Calculated properties

Calculations on a neutral vanadium self-interstitial in O$_6$Ta$_2$V (P$\bar{3}$1m) (27-atom cell) with r2SCAN yield a max. displacement of host atoms of 2.045 Å. With r2SCAN, we obtain for a neutral Li interstitial in Cs3KAu2P2 (Pm) (32-atom cell) a max. displacement of host atoms of 0.929 Å. Calculations on a neutral lanthanum self-interstitial in IrLaP$_2$Ru (P4/nmm) (30-atom cell) with r2SCAN yield a max. displacement of host atoms of 1.273 Å. Calculations on a neutral oxygen interstitial defect in AgCu$_6$In (P$\bar{6}$m2) (24-atom cell) with r2SCAN yield a max. displacement of host atoms of 0.210 Å. Calculations on a neutral H interstitial in WTiSn2S8 (C2/m) (24-atom cell) with r2SCAN yield a max. displacement of host atoms of 0.299 Å. Calculations on a neutral carbon interstitial defect in BaBi$_3$Pd$_2$ (R$\bar{3}$m) (24-atom cell) with r2SCAN yield a max. displacement of host atoms of 0.320 Å. With HSE06, we obtain for a neutral fluorine vacancy (site 4 of 4) in F$_4$H$_5$InNO (P$\bar{1}$) (24-atom cell) a max. displacement of host atoms of 0.800 Å. Calculations on a neutral hydrogen self-interstitial in CoH$_3$Sc (Cmcm) (40-atom cell) with PBEsol yield a max. displacement of host atoms of 0.126 Å. With r2SCAN, we obtain for a neutral O interstitial in NbCo4Ag (F-43m) (24-atom cell) a max. displacement of host atoms of 0.402 Å. Calculations on a neutral B interstitial in HfMoN2 (P-6m2) (32-atom cell) with r2SCAN yield a max. displacement of host atoms of 1.468 Å. Calculations on a neutral hydrogen interstitial defect in CGa$_2$Ti$_6$ (P$\bar{6}$2m) (27-atom cell) with r2SCAN yield a max. displacement of host atoms of 0.132 Å. Calculations on a neutral oxygen self-interstitial in Fe$_2$NbO$_9$Sr$_3$ (P$\bar{3}$m1) (45-atom cell) with r2SCAN yield a max. displacement of host atoms of 0.477 Å. With r2SCAN, we obtain for a neutral hydrogen interstitial defect in Al$_2$Y$_3$ (P4/mbm) (30-atom cell) a max. displacement of host atoms of 0.114 Å. Calculations on neutral calcium on the yttrium site in CaGaIr$_2$Y (C2) (35-atom cell) with r2SCAN yield a max. displacement of host atoms of 0.080 Å. With r2SCAN, we obtain for a neutral nitrogen interstitial defect in Mg$_2$Pd$_9$Ta (P4/mmm) (24-atom cell) a max. displacement of host atoms of 0.148 Å. With r2SCAN, we obtain for a neutral nitrogen vacancy (next to 2 Nb) in N$_2$NbY (Pnma) (32-atom cell) a max. displacement of host atoms of 0.190 Å. Calculations on a neutral nitrogen interstitial defect in Ir$_8$Mn (I4/mmm) (27-atom cell) with PBEsol yield a max. displacement of host atoms of 0.138 Å. With r2SCAN+D3(BJ), we obtain for a neutral lithium interstitial defect in Hf$_2$Nb$_2$S$_{10}$Zr (P3m1) (45-atom cell) a max. displacement of host atoms of 0.200 Å. With r2SCAN, we obtain for a neutral Se interstitial in La5GeSe4 (I4/m) (30-atom cell) (remark: doubtful: the result may have an error that comes from the set-up or the analysis) a max. displacement of host atoms of 2.631 Å. With r2SCAN, we obtain for a neutral F vacancy in RbNaPtF6 (P312) (27-atom cell) a max. displacement of host atoms of 0.494 Å. Calculations on a neutral tellurium self-interstitial in Cd$_8$S$_6$SeTe (R3m) (48-atom cell) with HSE06 yield a max. displacement of host atoms of 1.471 Å. Calculations on neutral tin on the selenium site in K$_2$SeSnTe (P$\bar{1}$) (30-atom cell) with r2SCAN yield a max. displacement of host atoms of 0.871 Å. With PBEsol, we obtain for a neutral barium self-interstitial in BaGaPt (P2$_1$3) (24-atom cell) a max. displacement of host atoms of 1.655 Å. With r2SCAN, we obtain for a neutral Zn interstitial in Cd2HgZn3Se6 (P3m1) (36-atom cell) a max. displacement of host atoms of 2.639 Å. Calculations on a neutral oxygen vacancy (4-fold site) in CaFeGaO$_4$ (Cmcm) (28-atom cell) with r2SCAN yield a max. displacement of host atoms of 1.049 Å. Calculations on a neutral iron vacancy (next to 9 Fe, 2 Ni and 2 Pt) in Fe$_9$Ni$_2$Pt (P4/mmm) (24-atom cell) with PBEsol yield a max. displacement of host atoms of 0.142 Å. Calculations on a neutral indium self-interstitial in Ga$_2$In$_2$S$_3$Te (Pm) (32-atom cell) with r2SCAN yield a max. displacement of host atoms of 2.725 Å. With r2SCAN, we obtain for a neutral carbon interstitial defect in TaV$_2$W$_3$ (P4/mmm) (24-atom cell) a max. displacement of host atoms of 0.298 Å. Calculations on a neutral helium interstitial defect in Au$_3$O$_6$Tl (C2/m) (30-atom cell) with r2SCAN+D3(BJ) yield a max. displacement of host atoms of 0.084 Å. Calculations on a neutral tellurium vacancy (5-fold site) in HfSr$_2$Te$_4$ (Pbam) (28-atom cell) with r2SCAN yield a max. displacement of host atoms of 0.142 Å. With r2SCAN+rVV10, we obtain for a neutral selenium self-interstitial in ordered GeS$_{0.25}$Se$_{0.75}$ (Pm) (32-atom cell) a max. displacement of host atoms of 0.930 Å. Calculations on a neutral hydrogen interstitial defect in cubic spinel Cr$_2$CuO$_4$ (28-atom cell) with r2SCAN yield a max. displacement of host atoms of 0.771 Å.